{"formula": "niobium molybdenum rhenium sulfide (NbMoReS₆)", "case": "neutral vacancy on the S sublattice (next to 2 Mo and 1 Nb) in a sheet, supercell size: 27 atoms", "xc": "r2SCAN+D3(BJ)", "EA [eV]": 4.85}